[PBE0-D3(BJ)/SMD//B3LYP-D4] the aqueous cleavage of the Si-O bond of SiF3-OSiH3 (a cluster model of SiO2) by HF, 6 further explicit waters, etchant at 1 mol/L, associative path (remark: this method missed its lab check): relative Gibbs energy of the pre-reactive complex (25 °C, separated reactants as zero) = 32.5 kJ mol⁻¹, Gibbs free energy of the first intermediate (adduct) relative to the separated reactants at 25 °C = -6.6 kJ mol⁻¹, G_rel(TS2) at 25 °C (Si–O bond making, isolated reactants = 0) = 24.5 kJ mol⁻¹, ΔG of the second intermediate vs. separated reactants (adduct, 25 °C) = 8.1 kJ mol⁻¹, Gibbs energy ΔG at 25 °C of the third intermediate (an adduct) referenced to infinitely separated reactants = 2.4 kJ mol⁻¹, Gibbs energy ΔG of the fourth TS (silicon–oxygen bond cleavage and hydrogen transfer) relative to the separate reactants at 25 °C = 22.4 kJ mol⁻¹
[r2SCAN-D4/SMD//B3LYP-D4] neutral aqueous hydrolysis of Si(OH)3-F at the Si–F bond, 4 additional explicit water molecules, pure water, associative mechanism (remark: this method missed its lab check): relative Gibbs energy of the pre-reactive complex (25 °C, separated reactants as zero) = 0.7 kJ mol⁻¹, Gibbs free energy change at 25 °C from the separated reactants to transition state 1 (Si-O bond-forming step) = 35.6 kJ mol⁻¹, Gibbs free energy of the first intermediate (adduct) relative to the separated reactants at 25 °C = 24.7 kJ mol⁻¹, ΔG of the second intermediate vs. separated reactants (adduct, 25 °C) = 35.6 kJ mol⁻¹, G_rel of the 3rd TS (Si-F bond-breaking step, T = 25 °C, zero at isolated reactants) = 60.8 kJ mol⁻¹, relative free energy of the product complex (PC) at 25 °C, with the sum of the isolated reactants set to zero = 17.8 kJ mol⁻¹